Computed values

When Rb4AuI2Cl (space group P2/m) (using the Cs4AuI2Cl cell parameters) is calculated with HISS, the calculated bandgap is 3.86 eV.
We ran PBEsol on WV2Cr (space group P4mm) and found that its mean density of states in a window of roughly ±0.4 eV centred on EF is 0.924 states/eV per atom and its frequency of the highest optical mode at Γ in the computed cell is 332.6 cm⁻¹.
When Sn2PtS3Se3 (space group P3m1) (+1.2% axial strain in the [0001] direction) is calculated with r2SCAN+rVV10, the atomic volume is 23.3 Å³/atom.
When TiWCu (space group P4/nmm) is calculated with optPBE-vdW, the mean density of states in a window of roughly ±0.2 eV centred on EF is 0.528 states/eV per atom.
We ran LDA on Hg3GeS4 (space group P1) (remark: doubtful: it includes the strain energy of another functional's geometry) and found that its ΔHf is -0.28 eV atom⁻¹.
We ran HSE06 on Zn3NCl2I (space group Pm) and found that its calculated bandgap is 2.60 eV.
We ran r2SCAN+rVV10 on SnSi2P3 (space group P1) and found that its orientationally averaged effective hole mass (harmonic average) is 0.367 m0 and its excess enthalpy over a mechanical mixture of R3m SiP and R3m SnP is 21.32 meV/atom.
We ran r2SCAN on LiTiNO (space group P-6m2) and found that its atomic volume is 10.0 Å³/atom.